1. slab model of the orthorhombic Pca21 ZrO2 (111) surface (free-standing, 5 cation layers), polar axis along c, clean surfaces: one-shot HSE06 on r²SCAN+rVV10 orbitals and geometries (remark: not checked against measurements) total energy of the corresponding bulk phase relative to the bulk m-phase (P21/c) 62.4 meV per cation
2. a free-standing (101) film of 8 cation layers cut from polar orthorhombic (Pca21) Hf0.5Zr0.5O2, polar axis c, Hf and Zr in alternate planes, with 1 × (O replaced by NH) on each face per 37 Å² cell: HSE06 on r²SCAN+rVV10 geometries (remark: not checked against measurements) total energy of the corresponding bulk phase relative to the bulk m-phase (P21/c) 66.5 meV per cation
3. a free-standing (112) film of 8 cation layers cut from tetragonal (P42/nmc) HfO2, indexed on a 3.6 × 3.6 × 5.2 Å cell, with 3 HCl taken up on each face per 36 Å² cell: r²SCAN+rVV10 (remark: not checked against measurements) total energy of the corresponding bulk phase relative to the bulk m-phase (P21/c) 127.8 meV per cation